Calculated properties

Ca₂PdPt (P4/mmm) was studied in LDA, where its N(E) within ~0.2 eV of EF equals 0.281 states/eV per atom and its mean Fermi velocity ⟨vF⟩ equals 6.428 10⁵ m/s.
BaH₂In₂ (P-3m1) was studied in HSE06, where its N(E) within ~0.2 eV of EF equals 0.031 states/eV per atom, its Voigt–Reuss–Hill shear modulus equals 30.61 GPa, its Young's modulus E in the Hill approximation equals 71.29 GPa, its C11 equals 99.65 GPa, its C12 equals 24.15 GPa and its C13 equals 13.87 GPa.
Within LDA, Ni₃Sn (I4/mmm) is found to have a N(E) within ~0.2 eV of EF of 0.629 states/eV per atom and a mean Fermi velocity ⟨vF⟩ of 4.072 10⁵ m/s.
NbTa₃W₂ (P4/mmm) was studied in MS-PBEl, where its N(E) within ~0.2 eV of EF equals 0.938 states/eV per atom.
Ga₇Hg (Fm-3m) was studied in HSE12 (remark: doubtful: the k-mesh, or the interpolation on it, may be too coarse), where its N(E) within ~0.2 eV of EF equals 0.262 states/eV per atom.
Within r2SCAN+D3(BJ)-ATM+SOC, Ga₂Ir₂MgY (P-3m1) ((0001) in-plane biaxial strain of +1%) is found to have a N(E) within ~0.2 eV of EF of 0.237 states/eV per atom, an energy difference ΔE with respect to the unstrained lattice of 3.412 meV/atom and a half-trace of the in-plane stress tensor (compression negative) of 2.935 GPa.
In experiments on MnSi (P213), the ordered moment is 0.4 μB (B20, for Mn, approximate, helical ordered state). Within PBEsol, B20 manganese silicide (P2₁3) is found to have a N(E) within ~0.2 eV of EF of 0.681 states/eV per atom, a spin polarization near EF of -36.33 % and a max. atomic spin moment ms of 0.947 Bohr magnetons.
Hf₂MoSb (P4/mmm) was studied in MS1, where its N(E) within ~0.2 eV of EF equals 0.637 states/eV per atom and its mean Fermi velocity ⟨vF⟩ equals 4.524 10⁵ m/s.
As₂TiZr (P-6m2) was studied in HSE06, where its N(E) within ~0.2 eV of EF equals 0.281 states/eV per atom.
Au₂GaY₂ (Cmmm) was studied in HSE06, where its N(E) within ~0.2 eV of EF equals 0.446 states/eV per atom.
Within HISS, MgScPtCu (F-43m) is found to have a N(E) within ~0.2 eV of EF of 0.429 states/eV per atom and a mean Fermi velocity ⟨vF⟩ of 8.033 10⁵ m/s.
Mn₂Se₄Sn (Cmmm) (in the Mn₂SnS₄ lattice) was studied in r²SCAN, where its N(E) within ~0.2 eV of EF equals 0.123 states/eV per atom and its max. atomic spin moment ms equals 4.274 Bohr magnetons.
Within PBEsol, AgMoTaW (Pm) is found to have a N(E) within ~0.2 eV of EF of 0.806 states/eV per atom, a mean Fermi velocity ⟨vF⟩ of 3.434 10⁵ m/s, a Voigt–Reuss–Hill shear modulus of 56.44 GPa, a Young's modulus E in the Hill approximation of 155.7 GPa, a directionally averaged bare plasma frequency of 4.615 eV and a bulk resistivity × MFP, directional mean of 10.18 10⁻¹⁶ Ω m².
Within LDA, Y2CuO2 (I4/mmm) is found to have a N(E) within ~0.2 eV of EF of 0.227 states/eV per atom.
Within PBEsol, Hf₂MoPd (Fm-3m) is found to have a N(E) within ~0.2 eV of EF of 0.399 states/eV per atom, a mean Fermi velocity ⟨vF⟩ of 4.501 10⁵ m/s, a Voigt–Reuss–Hill shear modulus of 77.13 GPa, a Young's modulus E in the Hill approximation of 202.2 GPa, a C11 of 288.1 GPa and a C12 of 123.0 GPa.
Within OFR2, La₃OSn (Pm-3m) ((001) in-plane biaxial strain of -0.8%) is found to have a N(E) within ~0.2 eV of EF of 0.932 states/eV per atom, an energy difference ΔE with respect to the unstrained lattice of 1.576 meV/atom and a half-trace of the in-plane stress tensor (compression negative) of -1.292 GPa.